First-principles data

Formula  Symmetry  Method  Remark  Magnetic moment [μB per atom]
La₄Pd₃Te  P6₃/mmc  r2SCAN+rVV10  -  0.0
Pd₃Te  I-4  r2SCAN+rVV10  -  0.0
Tm₂CoIn₈  P4/mmm  DFT-PBEsol  4f moments left out  0.0
CaBeO₂  P2₁2₁2₁  DFT-r2SCAN  -  0.0
CaLaPt₈B₂  P6/mmm  DFT-r2SCAN  -  0.0
CaTaB₄  Pbam  DFT-r2SCAN  -  0.0
Gd3Si2O8Br  Ima2  DFT-r2SCAN  -  0.0
MoSi2-type Zr₂Pd  I4/mmm  DFT-r2SCAN  -  0.0
Mg₃FeO₄  C2/m  r2SCAN+U  -  0.0
Na3LaO3  Pm-3m  r2SCANh  -  0.0
Fe3Sn4  C2/m  DFT-r2SCAN  -  0.0
Sc₇NCl₁₂  R-3  DFT-r2SCAN  -  0.0
La₂Sc₂Si₂O  I4/mmm  DFT-PBEsol  -  0.2
Ag₂HgSnTeSe₃  P1  r2SCANh  -  0.0
La6Ir2Pt  P-31m  DFT-r2SCAN  -  0.0
Ba₄Mn₃O₁₀  Cmce  r2SCAN+U  -  0.0